rMS-RPBEl predicts that TaSn (P213) (remark: doubtful: it includes the strain energy of another functional's geometry) has an energy of formation of 0.01 eV/atom.
DFT-r2SCAN gives the (0 1 0) face of orthorhombic Ru2Co2NiAl5 (Amm2) (film thickness 4.1 Å) a net moment of 0.33 μB/atom.
r2SCAN+D3(BJ)-ATM gives triclinic TiAuZnGa (P-1) a density of states within about 0.4 eV of the Fermi level of 0.540 states/eV per atom.
optB88-vdW gives a neutral Ni vacancy (5-fold site) in Ni5Si3 (P63/mcm) (32-atom cell) (remark: doubtful: the average over energy may be far from the value at the Fermi level itself, and can even change the other way) a density of states within about 0.4 eV of the Fermi level of 0.377 states/eV per atom.